DFT results

| Crystal | Symmetry | System | Method | Remark | Result |
|---|---|---|---|---|---|
| nitrided SiO₂ on the (0001) and (000-1) faces of 4H-SiC | - | C atom (bonded to 2 H at 1.09 to 1.10 Å and 2 Si at 1.91 to 1.97 Å; bonded to the added H; 1.3 Å into the amorphous SiO2 from the interface at the Si face (0001) of 4H-SiC) at interstitial H (charge -1; 1.5 Å into the amorphous SiO2 from the interface at the Si face (0001) of 4H-SiC) in a stack | PBEsol ΔSCF on HSE06 geometries | atoms' shifts narrowly missed their lab check; one small model of the interface; includes a wider rearrangement of the stack; atoms move off their sites; includes this model's interface dipole | core-level C 1s binding-energy shift (relative to the mean line inside the 4H-SiC without the defect) -0.24 eV; initial-state part of the C 1s shift (relative to the mean line inside the 4H-SiC without the defect) -0.84 eV; final-state (screening) part of the C 1s shift (relative to the mean line inside the 4H-SiC without the defect) 0.60 eV |
| vacuum-separated ZrO₂ (111) slab containing 5 cation planes and constructed from the nonpolar orthorhombic structure (space group Pbcn) | - | HF adsorbed on both surfaces at 1 per 48 Å² each, indexed to lattice parameters 5.0, 5.6 and 5.2 Å | one-shot HSE06 on r²SCAN+rVV10 orbitals and geometries | this method missed its lab check; the Pbcn crystal isn't quite a minimum; it may have no barrier to the lower form; sensitive to the arrangement of H; only metastable; the k-mesh can miss a band edge | ionisation energy (from the bulk band edge, face with the higher vacuum level) 8.61 eV; ionisation energy (from the bulk band edge, face with the lower vacuum level) 8.06 eV |
| amorphous Ga-Zn oxide (Ga:Zn = 1:5) | - | O atom (bonded to 1 Ga and 3 Zn; 2.72 Å from the defect) at an O vacancy holding one H (charge +1; as H on metal; the missing O was bonded to 1 Ga and 2 Zn; nearest metals Zn at 1.7 Å, Zn at 1.9 Å, Ga at 2.4 Å, Zn at 2.8 Å and Zn at 2.8 Å) | r²SCAN | not checked against measurements; a learned potential made the glass; without the cell's charged background, about 0.2 eV higher per unit of positive charge; with the core hole its sign may differ | initial-state O 1s binding-energy shift (relative to its element's mean in the defect-free film) 0.53 eV; initial-state O 1s binding-energy shift (relative to the same atom without the defect) 0.36 eV |
| amorphous indium-gallium oxide (1:1 In:Ga) | - | O atom (of a hydroxyl; neighbours In at 2.11 Å (which has 5 O), In at 2.12 Å (6 O); H at 0.973 Å; 0.97 Å from the defect) at interstitial H (charge +1; as a hydroxyl; nearest metals In at 2.7 Å, In at 2.7 Å, In at 2.8 Å, Ga at 3.0 Å and Ga at 3.4 Å), broadened by 1 eV, energy scale aligned to the experimental peak of ZnO | LAK with a full core hole on r²SCAN geometries | such values missed their lab check; a learned potential made the glass | onset of the O K-edge absorption (where the cross-section reaches 0.25 Mb) 533.26 eV; centroid of the O K-edge absorption (over 528 to 548 eV) 539.48 eV; peak energy of the O K-edge absorption (1st of 3 peaks) 534.9 eV; peak energy of the O K-edge absorption (2nd of 3 peaks) 537.3 eV; peak energy of the O K-edge absorption (3rd of 3 peaks) 538.8 eV |
| porous low-k organosilicate glass (SiCOH) with two methyl groups per three Si atoms (simulated as Si₂₇C₁₈O₄₅H₅₄) | - | reaction Si-CH3 + CH3OH → Si-OCH3 + CH4 of one molecule with one Si-CH3 bond, attack at the Si of one SiO3C1 unit, 1.85 Å bond picked for low final-state energy, leaving C attached to 3 H and 1 Si at 111°, 111° and 112° to this bond | PBE0-D3(BJ) on r²SCAN+rVV10 geometries | the glass is a bond-switching model | calculated gap of the cell at Γ (before the molecule comes) 7.77 eV; calculated gap of the cell at Γ (with the molecule beside it, before it reacts) 7.01 eV; calculated gap of the cell at Γ (at the transition state) 6.68 eV; calculated gap of the cell at Γ (in the product) 7.47 eV |
| bare rutile TiO₂(110) | - | recoil ejection of Ti from the surface, primary knock-on atom Ti, 1.44 Å deeper than the outermost atom, 5 Ti–O bonds to the slab, directed along the normal toward vacuum, 1.15 nm² cell, 0 K | r²SCAN | on a coarse k-mesh that may miss the band edges | calculated band gap of the slab (before the kick) 2.19 eV |
| unsupported 6-cation-layer (100) slab cleaved from ferroelectric o-Hf₀.₅Zr₀.₅O₂ (Pca21) | - | polar axis along c, Hf and Zr occupying alternate planes, 1×2 surface supercell, bare, 2 Ga dopant(s) on Hf sites + 1 O vacancy per 51 Å², dopants in the central layers of the film | LDA on r²SCAN+rVV10 geometries | not checked against measurements; the doped film is only metastable | solution energy (taking up β-Ga2O3 and giving off monoclinic HfO2) 1.027 eV per Ga |
| bare Si(100) p(2x2) slab with tilted dimers | - | one impact of a neutral 50 eV Kr atom, θi = 0° from the normal, aim point 0.1 Å off the topmost Si, impact parameter b = 0.10 Å (top Si) and 1.82 Å (Si, 1.4 Å deep), T_slab = 0 K, at peak projectile force F_max | r²SCAN molecular dynamics | the slab is thin for this impact; one trajectory, not a mean | depth of the projectile (below the host's highest atom, negative above it) -1.17 Å |
| 6-atom nickel cluster supported on β-Si₃N₄(101̄0) bearing 4.5 NH₂ and 4.5 NH per square nanometre | - | most stable structure located, not reacted with the substrate | rev-vdW-DF2 | the same calculation in r2SCAN+rVV10 missed its lab check; may include a change of the surface itself; an atom lies within the surface | binding energy per atom against isolated adatoms (positive if bound) 1.15 eV |
| •Si≡Si_2O defect in the near-interface region of HfO₂/SiO₂ on (001)-oriented Si (structural model 2) | - | 0.5 Å into the Si from interface 1, the upper (001) face of Si against SiO2, total charge 0, reaction: Si• + HF → Si-F + H | HSE06 + transition-state theory with a kT/h prefactor | one path at one site in one model; the released atom ends up bonded, not free; an end point may not be fully relaxed; not checked against measurements | log10 of the zero-point-corrected reverse rate per second (at 125 °C) -24.2; log10 of the zero-point-corrected reverse rate per second (at 400 °C) -8.8 |
| gas-phase protolysis MoHCp2F + HF → MoCp2F2 + H2 | - | - | PW6B95-D3(BJ)//ωB97X-D3(BJ) | the same calculation in ωB97M-V missed its lab check on activation energies | activation enthalpy at 298 K (from separated reactants, singlet path) 163.6 kJ/mol |
| wurtzite gallium mononitride | - | Li-Mn pair (Li_{Ga}–Mn_{Ga}), charge -1, Cs symmetry, atom: the defect's Li, with 4 N as neighbours | r²SCAN | - | single-atom (Einstein) wavenumber (stiffest axis, with all other atoms held) 498 cm-1; single-atom (Einstein) wavenumber (middle axis, with all other atoms held) 476 cm-1; single-atom (Einstein) wavenumber (softest axis, with all other atoms held) 391 cm-1 |
| alpha-quartz germanium oxide | - | migration of the As interstitial, path: the lowest for long-range travel, charge -1 | PBEsol | a rival form or path lies close; not checked against measurements | migration volume (positive if pressure raises the barrier) 7.0 Å³; slope of the migration barrier with tensile biaxial strain in the (001) plane -39 meV/%; slope of the migration barrier with tensile strain under uniaxial stress along [100] (minimum over orientations) -62 meV/%; slope of the migration barrier with tensile strain under uniaxial stress along [100] (maximum over orientations) 14 meV/% |
| MoN | Pnma | interstitial Cl, Cl takes a site of N and pushes that atom out, under 1 bar each of HCl and H2, if no compound forms | RPBE on rescaled r²SCAN geometries | not checked against measurements; the defect's cell may have distorted, which slightly raises its energy; the small cell strains the interstitial, raising its energy | log10 of the solubility in Cl atoms per host atom (100 °C) -98.9; log10 of the solubility in Cl atoms per host atom (400 °C) -57.3; log10 of the solubility in Cl atoms per host atom (800 °C) -37.8 |
| C-for-O substitution with extra H near the interface of a-SiO₂ capping a-InGaZnO₄ (model 2) | - | depth in a-InGaZnO₄ = 6.6 Å, relative to interface 1 | r²SCAN | one site in one model; one charge is only metastable; the glass itself may hold the carrier; the passivant doesn't stay bonded at the defect; includes a wider rearrangement of the stack; the same calculation in HSE06 missed its lab check | transition level above valence band of amorphous InGaZnO4 (+1/0) 1.66 eV |
| bromellite (beryllium monoxide) | - | B atom occupying an O lattice site (B_{O}), defect charge of -3 | HSE06 | - | distance from B to Be (the 2 nearest Be) 1.68 Å; stretching force constant between B and Be (the 2 nearest Be) 14.4 eV/Å²; distance from B to Be (the 3rd to 4th nearest Be) 1.74 Å; stretching force constant between B and Be (the 3rd to 4th nearest Be) 11.0 eV/Å²; distance from B to Be (the 5th nearest Be) 1.77 Å; stretching force constant between B and Be (the 5th nearest Be) 7.9 eV/Å² |
| a 3-atom Fe cluster on bare GaAs(110) | - | lowest form found, unreacted with the surface | PBEsol | the same calculation in r2SCAN+rVV10 missed its lab check; an atom lies within the surface; rests on an intact structure that is metastable against reacting with the surface; its magnetic state differs between methods | energy to detach one atom as an isolated adatom 1.45 eV |
| clean AlN(101̄0) surface | - | Cl atom (in Cl3Si; bonded to Si; Cl-Si 2.02 Å; one of 2 alike) of the adsorbed product of the step Si2Cl6 → SiCl3* + SiCl3* (SiCl3 = trichlorosilyl), adsorbed at an areal density of 1.08/nm² | HSE06 ΔSCF on r²SCAN+rVV10 geometries | not checked against measurements; the product may have lower forms | core-level Cl 2p3/2 binding-energy shift (relative to Cl bonded to Si in gaseous Si2Cl6) -1.37 eV |
| Y,Ta co-doped antipolar orthorhombic Pbca Hf₀.₅Zr₀.₅O₂ with 6.25% Y and 6.25% Ta on the cation sites | - | film constrained in plane to the (001) net of the polar phase, biaxially strained by 0%, own lowest-energy orientation, alloy modeled by one Hf₁₄Zr₁₄Y₂Ta₂O₆₄ SQS | PBEsol | not checked against measurements | calculated band gap (counting any defect levels) 3.69 eV |
| zinc-blende SiGe | F-43m | Co on Si's site, an ordered alloy, charge -2, spin 3/2, about Td symmetry, nucleus: Si with 4 Ge at 2.39 to 2.41 Å, 3.92 Å from the atom with the most spin, mean of 12 alike | HSE06 | rough, as it's sensitive to the k-mesh; the isotropic part lacks core polarization | principal ²⁹Si hyperfine value (smallest in size) -5.03 MHz; principal ²⁹Si hyperfine value (middle in size) -5.04 MHz; principal ²⁹Si hyperfine value (largest in size) -6.66 MHz |
| anatase TiO2 with 1 Nd for Ti and 1 F for O in 16 formula units | - | lowest arrangement found, stress-free, space group P1 | DD-PBE0 on r²SCAN+rVV10 geometries | not checked against measurements; 4f levels left out | calculated band gap 3.59 eV |
| reactant complex of the gas-phase reaction MoO2(acac)2 + SiH3NHSiH3 → MoO(N(SiH3)2)(acac)2(OH) | - | singlet; second reactant: a molecular model of an imide bridge; surface modeled: silicon nitride; acac: acetylacetonate | PW6B95-D3(BJ)//ωB97X-D3(BJ) | not checked against measurements | enthalpy at 298 K relative to the separated reactants -36.5 kJ/mol |
| CaF2 | Fm-3m | interstitial N, in the lowest form on its migration path | HSE06 | not checked against measurements | relaxation volume (charge +1, Fermi level at the valence band top) 13.6 Å³; relaxation volume (charge +1, Fermi level at the conduction band bottom) 25.8 Å³ |
| aqueous conversion of [Cr(SO4)2(H2O)4]⁻ (octahedral, quartet, ligand bound by 2 sulfuryl O) to [Cr(SO4)2(H2O)3]⁻ (octahedral, quartet, ligand bound by 3 sulfuryl O) | - | balanced by liquid water; ligand, in any protonation state: sulfate | LC-ωPBE-D3(BJ)/SMD//B3LYP-D4 with no outer waters | not checked against measurements | standard Gibbs energy change at 25 °C 8.2 kJ/mol |